DFT results

| crystal | symmetry | system | functional | result | measured |
|---|---|---|---|---|---|
| Sr2IrZn | #160 | - | SG4 | electronic density of states near the Fermi level (within about 0.4 eV) 0.583 states/eV per atom | - |
| SrH4N2 | I41/amd | - | PET-MAD-S 1.6 (machine-learned potential) | enthalpy of formation -0.63 eV per atom | formation enthalpy = -83.2 kcal/mol (298 K) |
| IrNi2RuCu2 | C2/m | - | DFT (PBEsol) | mean bond length at the Ni site for 12-fold coordination 2.559 Å; mean bond length at the Ru site for 12-fold coordination 2.569 Å | - |
| Y4AuGaO | #11 | neutral gold vacancy, 28-atom supercell | vdW-DF-C09 | electronic density of states near the Fermi level (within about 0.4 eV) 0.594 states/eV per atom | - |